DFT results

Calculations on cubic yttrium nitride (100) with a tetragonal zirconium silicon selenide (001) overlayer with r²SCAN+rVV10 (remark: this method failed a lab check: work of separation) yield a W_sep of 0.80 J/m².
Calculations on perovskite yttrium scandate (001) with a rhombohedral Pd20Te7(01-12) overlayer with r²SCAN+rVV10 yield a minimum distance across the interface d_min of 2.03 Å and an interface dipole potential step ΔV of 0.43 eV.
Calculations on In0.6875Ga0.3125As0.75P0.25/In0.375Al0.375Ga0.25As on InP(001) with HSE06 with spin–orbit coupling yield a CBO (In0.375Al0.375Ga0.25As − In0.6875Ga0.3125As0.75P0.25) of 0.371 eV, a VBO (In0.6875Ga0.3125As0.75P0.25 − In0.375Al0.375Ga0.25As) of 0.078 eV, a calculated energy gap of In0.6875Ga0.3125As0.75P0.25 of 0.723 eV and a calculated energy gap of In0.375Al0.375Ga0.25As of 1.171 eV.
With r²SCAN+rVV10, we obtain for Pmmn TaNi3(100) on C2/m HgCdO2(11-1) (remark: this method failed a lab check: work of separation) a W_sep of 3.12 J/m².
Calculations on substitutional B at the SiO2/Si(001) interface, Si site, graded interface model (areal density 1.69 × 10¹⁴ cm⁻²) with r2SCAN (remark: a nearly equal site gives another shift; energies inside the insulator are largely the cost of charging the slab; an idealized interface; this method failed its lab check) yield an E(Si site, interior of Si) − E(main interface site) of 0.07 eV, an energy change on moving the solute from the main interface site to a substitutional site in the 6th Si atomic layer of 0.12 eV, an energy change on moving the impurity from the main interface site to a substitutional site in the third atomic layer of Si of 0.09 eV, an E_rel (substitutional, Si atomic layer 2, main interface site = 0) of 0.00 eV, an energy on the substitutional site in the first atomic layer of Si relative to the main interface site of 0.69 eV and an E(interstitial in SiO2 bulk) − E(main interface site) of 2.76 eV.
With r²SCAN+rVV10, we obtain for mullite-type Bi2Al4O9(010) with a hexagonal molybdenum disulfide (0001) overlayer a W_sep of 0.18 J/m², a minimum distance across the interface d_min of 3.46 Å and an interface dipole potential step ΔV of 0.06 eV.
With r²SCAN+rVV10, we obtain for indium monoselenide (0001) (P63/mmc) with a B2 PrMg(111) overlayer (remark: this method failed a lab check: work of separation) a W_sep of 1.52 J/m².
Calculations on orthorhombic silver(III) oxide (010) with an orthorhombic germanium selenide (001) overlayer with r²SCAN+rVV10 yield a W_sep of 3.34 J/m², a minimum distance across the interface d_min of 1.78 Å and an interface dipole potential step ΔV of -1.46 eV.